Simulation summary

At the r2SCAN molecular dynamics level, the recoil ejection of Hf from the surface of Cl-modified hydroxylated m-HfO2(-111) (2.3 terminal + 2.3 bridging OH/nm², 3.1 OH/nm² replaced by Cl) (kick along the outward normal to the Hf atom, which has 5 Hf-O and 2 Hf-Cl bonds to the surface and lies 1.83 Å below the highest atom, 1.31 nm² cell at 0 K, one trajectory after a recoil of 20.13 eV, the departing fragment being the kicked atoms with any ligands that hung on them, less any that have broken away) shows a total on-site magnetic moment of the departing fragment's atoms at 167.8 fs of 0.00 μB, a total on-site magnetic moment of the departing fragment's atoms at 215.8 fs of 0.00 μB, a total on-site magnetic moment of the departing fragment's atoms at 253.3 fs of 0.00 μB and a total on-site magnetic moment of the departing fragment's atoms at 292.3 fs of 0.00 μB.